Computed values

compound & symmetry & method & result \\
\hline
Ti₂FePtSb₂ & No. 122 & r²SCAN & nearest neighbours (Fe–Sb) 2.55 Å; nearest neighbours (Ti–Fe) 2.57 Å; nearest neighbours (Ti–Pt) 2.66 Å \\
RhPd₃As₂ & No. 72 & r²SCAN & absorption of a small sphere in water (400 to 700 nm) 15 μm²/μm³; absorption of a small sphere in water (700 to 1350 nm) 5.1 μm²/μm³ \\